1. Y2Sc3 (110) [I4/mmm], thickness t = 9.5 Å: BEEF-vdW (remark: doubtful: it includes the strain energy of another functional's geometry) surface energy per unit area 1.10 J/m^2
2. Ir5Pt (101) [P4/mmm], thickness t = 10.6 Å: DFT (r2SCAN) surface energy per unit area 2.68 J/m^2
3. PdSn (10-10) [P63/mmc], thickness t = 10.6 Å: HISS (remark: doubtful: it includes the strain energy of another functional's geometry) surface energy per unit area 1.00 J/m^2
4. Cs2CuAuBr6 [I4/mmm], (100) surface, 7.5 Å film: PET-OMAD-S+D3(BJ) (machine-learned potential) surface energy per unit area 0.31 J/m^2
5. Ti2Nb3N5 (001) [C2/m], thickness t = 14.5 Å: DFT-PBEsol surface energy per unit area 2.03 J/m^2
6. Pd5Te [C2/m], (110) surface, 9.2 Å film: HSEsol (remark: doubtful: it includes the strain energy of another functional's geometry) surface energy per unit area 1.24 J/m^2
7. Zn2ZrF8 [C2/m], (001) surface, 4.3 Å film: DFT (r2SCAN) surface energy per unit area 0.25 J/m^2
8. TaMo (110) [P4mm], thickness t = 4.5 Å: DFT (r2SCAN) surface energy per unit area 2.93 J/m^2
9. Ta3WMo8 (001) [Immm], thickness t = 4.8 Å: BLYP (remark: doubtful: it includes the strain energy of another functional's geometry) surface energy per unit area 2.95 J/m^2
10. Ca2Pd3 [P4/mbm], (101) surface, 10.7 Å film: DFT (r2SCAN) surface energy per unit area 0.97 J/m^2
11. Ti5IrGa2 (100) [I4/mmm], thickness t = 6.8 Å: DFT-PBEsol surface energy per unit area 2.06 J/m^2
12. U2Ru2Sn (100) [P4/mbm], thickness t = 3.7 Å: r2SCAN+SOC (remark: doubtful: it includes the strain energy of another functional's geometry) surface energy per unit area 1.80 J/m^2